Calculated properties

[r2SCAN meta-GGA] trigonal Pt3ZrMg2 [P-3m1]: mean Bader charge (Mg) = 1.62 e, mean Bader charge (Zr) = 1.87 e, mean Bader charge (Pt) = -1.71 e
[r2SCAN meta-GGA] monoclinic Fe2La2O5S2 [C2/m]: mean Bader charge (La) = 2.05 e, mean Bader charge (Fe) = 1.77 e, mean Bader charge (O) = -1.24 e, mean Bader charge (S) = -0.73 e
[r2SCAN+rVV10] monoclinic C9H15NO7 [Cc]: mean Bader charge (C) = 0.58 e, mean Bader charge (H) = 0.25 e, mean Bader charge (O) = -1.19 e, mean Bader charge (N) = -0.65 e
[r2SCAN+rVV10] monoclinic InScS3 [P21/m]: mean Bader charge (Sc) = 1.89 e, mean Bader charge (In) = 1.38 e, mean Bader charge (S) = -1.09 e
[r2SCAN meta-GGA] orthorhombic IrMg4Sr [Pmma]: mean Bader charge (Sr) = 1.22 e, mean Bader charge (Mg) = 0.88 e, mean Bader charge (Ir) = -4.75 e
[r2SCAN meta-GGA] monoclinic Zn2CoLa8 [C2/m]: mean Bader charge (La) = 0.62 e, mean Bader charge (Co) = -1.76 e, mean Bader charge (Zn) = -1.59 e
[r2SCAN meta-GGA] orthorhombic VK5O4F2 [Amm2]: mean Bader charge (K) = 0.86 e, mean Bader charge (V) = 2.22 e, mean Bader charge (O) = -1.19 e, mean Bader charge (F) = -0.87 e
[r2SCAN meta-GGA] triclinic VPdSrO5 [P-1]: mean Bader charge (Sr) = 1.67 e, mean Bader charge (Pd) = 1.30 e, mean Bader charge (V) = 2.23 e, mean Bader charge (O) = -1.04 e
[r2SCAN+rVV10] triclinic C19H15NO2S [P-1]: mean Bader charge (C) = 0.01 e, mean Bader charge (H) = 0.06 e, mean Bader charge (O) = -1.38 e, mean Bader charge (N) = -1.46 e, mean Bader charge (S) = 3.15 e
[r2SCAN meta-GGA] monoclinic Hf2Se3 [Cc]: mean Bader charge (Hf) = 1.83 e, mean Bader charge (Se) = -1.22 e
[r2SCAN meta-GGA] tetragonal CuAg2GeS4 [I-4]: mean Bader charge (Ag) = 0.47 e, mean Bader charge (Cu) = 0.63 e, mean Bader charge (Ge) = 1.38 e, mean Bader charge (S) = -0.74 e
[r2SCAN+rVV10] monoclinic Tl2TeI8 [C2/m]: mean Bader charge (Tl) = 0.62 e, mean Bader charge (Te) = 0.91 e, mean Bader charge (I) = -0.27 e
[r2SCAN+U+rVV10] monoclinic VFeCl6 [C2/c]: mean Bader charge (Fe) = 1.68 e, mean Bader charge (V) = 1.78 e, mean Bader charge (Cl) = -0.58 e
[r2SCAN meta-GGA] tetragonal AlMg4Y5 [P4/mmm]: mean Bader charge (Y) = 1.08 e, mean Bader charge (Mg) = -0.87 e, mean Bader charge (Al) = -1.95 e
[r2SCAN meta-GGA] orthorhombic Pd2SrSi [Cmcm]: mean Bader charge (Sr) = 1.40 e, mean Bader charge (Pd) = -0.92 e, mean Bader charge (Si) = 0.44 e
[r2SCAN meta-GGA] La2Ce3YN6 [C2/m]: mean Bader charge (La) = 1.70 e, mean Bader charge (Ce) = 1.83 e, mean Bader charge (Y) = 1.92 e, mean Bader charge (N) = -1.80 e